Calculated properties

compound & symmetry & case & functional & remark & result \\
\hline
amorphous ternary oxide containing gallium and zinc in a mole ratio of 5 to 1 & - & O atom (neighbours Ga at 1.82 Å (which has 4 O), Ga at 1.86 Å (3 O), Zn at 1.95 Å (3 O); 2.93 Å from the defect) at an O vacancy (charge 0; the missing O was bonded to 3 Ga; nearest metals Ga at 1.4 Å, Ga at 1.6 Å, Ga at 2.6 Å, Ga at 3.3 Å and Ga at 3.3 Å) & DFT (r2SCAN) & such values missed their lab check; a learned potential made the glass; includes a lasting rearrangement of the glass & quadrupole coupling C_Q of ¹⁷O 5.75 MHz; field-gradient asymmetry η 0.38 \\
gaseous Se(SH) & - & name: (sulfanyl)selenium & G0W0@ωB97X-D3(BJ)//ωB97X-D3(BJ) & not checked against measurements & binding energy of occupied level 1 (counted from the highest, with levels of like energy grouped) 9.1 eV; binding energy of occupied level 2 (counted from the highest, with levels of like energy grouped) 9.3 eV; binding energy of occupied level 3 (counted from the highest, with levels of like energy grouped) 9.5 eV; binding energy of occupied level 4 (counted from the highest, with levels of like energy grouped) 11.0 eV; binding energy of occupied level 5 (counted from the highest, with levels of like energy grouped) 12.2 eV; binding energy of occupied level 6 (counted from the highest, with levels of like energy grouped) 12.5 eV \\
HCOOH* on Ru(0001) bearing 1.9 pre-adsorbed 1,3-cyclohexadiene (chd) molecules per nm² & - & 1.59 nm² cell, chd: 1,3-cyclohexadiene & optB88-vdW//rev-vdW-DF2 & the same calculation in rev-vdW-DF2 missed its lab check on clean surfaces; the clean surface's cell may differ in width & change in adsorption energy from the clean surface (positive if weaker) -0.03 eV \\
GaAs & F-43m & interstitial Be at the Ga core of the 90° Shockley partial, Burgers vector 1/6⟨112⟩, line along ⟨110⟩, glide plane (111), core structure: glide set, with the double-period reconstruction, one defect per 16.0 Å of line & HSE06 on r2SCAN geometries & not checked against measurements; includes the potential of a charged line, which depends on the cell & transition level above the bulk valence band (+2/0, at the core) 0.89 eV \\
elemental rhodium (Rh) & Fm-3m, no. 225 & Cu_Rh + O_i defect complex, supercell size: 108 sites & PBEsol on rescaled r2SCAN geometries & not checked against measurements; only an order of magnitude, with no vibrational entropy & log10 of the equilibrium pairing constant (the pairs' concentration over the product of the lone atoms', all per host atom, in dilute solution at 100 °C) 5.7; log10 of the equilibrium pairing constant (the pairs' concentration over the product of the lone atoms', all per host atom, in dilute solution at 400 °C) 3.4 \\
Cu on Si's site near the interface of pseudomorphic Si0.75Ge0.25 on Si(001) & - & 2.0 Å into the Si from interface 1, at a site bonded to 4 Si & hybrid DFT (HSE06) & one site in one model; shallow levels aren't counted & stable charge with the Fermi level at the VBM of Si0.75Ge0.25 0.00 e; stable charge with the Fermi level at the CBM of Si0.75Ge0.25 -2 e \\
amorphous In-Ga-Zn oxide (In:Ga:Zn = 2:3:1) & - & In atom (bonded to 5 O; 3.96 Å from the defect) at an O vacancy holding one H (charge +1; as H on metal; the missing O was bonded to 3 In and 1 Ga; nearest metals In at 2.3 Å, In at 2.4 Å, Ga at 2.4 Å, In at 2.5 Å and Ga at 2.8 Å) & DFT (r2SCAN) & such values missed their lab check, which had only other elements; a learned potential made the glass & quadrupole coupling C_Q of ¹¹⁵In 189 MHz; field-gradient asymmetry η 0.66 \\
rutile germanium(IV) oxide & - & W(Ge), charge +1, spin 1/2, about D2h symmetry, nucleus: O with 2 Ge at 1.89 to 1.94 Å and 1 W at 1.94 Å, 1.94 Å from the atom with the most spin, mean of 4 alike & DD-PBE0 on HSE06 geometries & - & isotropic ¹⁷O hyperfine coupling a 4.42 MHz; axial ¹⁷O hyperfine coupling b (A∥ = a + 2b) -2.86 MHz; quadrupole coupling eQVzz/h of ¹⁷O 4.12 MHz; net spin on the atom (in its Voronoi cell) 0.032 electrons \\
cubic Y2O3 & Ia-3 & Cu on Y's site, charge -1, spin 1/2, on the Y site with 6 O at a mean 2.28 Å, about C1 symmetry, nucleus: O with 1 Cu at 2.05 Å and 3 Y at 2.24 to 2.33 Å, 2.05 Å from the atom with the most spin & r2SCAN on HSE06 geometries & in a test radical the isotropic part was over 25% off the all-electron value & isotropic ¹⁷O hyperfine coupling a -22.1 MHz; axial ¹⁷O hyperfine coupling b (A∥ = a + 2b) -9.71 MHz \\
reaction Ru(CH3NC(CH3)NCH2)(Me-amd)* → Ru(Me-amd)* + CH3NC(CH3)NCH2* on Al/Ru-terminated RuAl(110) & - & Me-amd: N,N'-dimethylacetamidinate & harmonic transition-state theory on RPBE//rev-vdW-DF2 & the barrier may be too low, as DFT didn't follow the whole path; the barrier may be far too high, as the path may not begin at the reactant's lowest pose & log10 of the forward rate constant in s⁻¹ (200 °C) -3.0; log10 of the forward rate constant in s⁻¹ (300 °C) 0.0; log10 of the forward rate constant in s⁻¹ (400 °C) 2.0; log10 of the backward rate constant in s⁻¹ (300 °C, per site at unit coverages) -7.9 \\
amorphous 4:1:1 indium-gallium-zinc oxide & - & In atom (bonded to 6 O at 2.07 to 2.51 Å), quenched structure 7, no defects & HSE06 on r2SCAN geometries & such values missed their lab check, which had only other elements; a learned potential made the glass; the sign means little, as η is near 1 & quadrupole coupling C_Q of ¹¹⁵In 98 MHz \\
free-standing β-Ga2O3 (010) slab (C2/m phase) with 10 cation layers & - & NH3 adsorbed on both surfaces at 3 per 69 Å² each, indexed to lattice parameters 12.2, 3.0 and 5.8 Å & PBEsol on r2SCAN+rVV10 geometries & not checked against measurements; sensitive to the arrangement of H & magnitude of the difference between its faces' vacuum levels 0.00 eV \\
amorphous ternary oxide containing indium and gallium in a mole ratio of 2 to 1 & - & O atom (neighbours In at 2.03 Å (which has 5 O), In at 2.07 Å (6 O), In at 2.10 Å (6 O)), pristine structure from quench run 4, 1 eV line broadening, absolute energy scale set by the measured peak of ZnO & r2SCAN with half a core hole & not checked against measurements; a learned potential made the glass & peak cross-section of the O K-edge absorption (1st of 2 peaks) 1.16 Mb; peak cross-section of the O K-edge absorption (2nd of 2 peaks) 1.06 Mb \\
amorphous 1:3:6 indium-gallium-zinc oxide & - & Ga atom (bonded to 4 O; 2.96 Å from the defect) at an O vacancy (charge +2; the missing O was bonded to 1 Ga and 3 Zn; nearest metals Zn at 2.0 Å, Zn at 2.5 Å, Zn at 2.8 Å, Zn at 2.8 Å and Ga at 3.0 Å) & HSE06 on r2SCAN geometries & such values missed their lab check; a learned potential made the glass; includes a lasting rearrangement of the glass & quadrupole coupling C_Q of ⁷¹Ga -14.1 MHz \\
lanthanum and vanadium co-doped HfO2, monoclinic P21/c polymorph, 9.38% and 9.38% of cation sites respectively & - & cell and ions relaxed to zero stress, single Hf26La3V3O64 SQS cell & hybrid DFT (HSE06) & not checked against measurements & shortest edge of the pseudocubic cell 5.154 Å; middle edge of the pseudocubic cell 5.173 Å; longest edge of the pseudocubic cell 5.403 Å \\
hydrogen-terminated germanium (110) with one Ge-H bond per top-layer atom & - & etch step (*Ge)(*GeH)2GeF + H2O(g) → (*GeH)2GeF(OH) + *GeH (H2O breaking the Ge-Ge back bond), 1.36 nm² supercell & r2SCAN+rVV10 & - & zero-point correction to the activation barrier (from the adsorbed state) -0.11 eV; zero-point correction to the transition-state energy (relative to the separated reactants) -0.06 eV; zero-point correction to the adsorption energy before reaction 0.06 eV; zero-point correction to the reaction energy (from the separated reactants to the product) -0.02 eV \\